Calculated properties

Q: What does r2SCAN give for the fcc Cu Σ11 (113)[1$\bar{1}$0] symmetric tilt GB with C at the boundary (1.18 solute atoms/nm²) (remark: this method missed its lab check)?
A: The minimum segregation energy over all sites, relative to the most stable bulk Cu site (negative if bound) is -0.76 eV.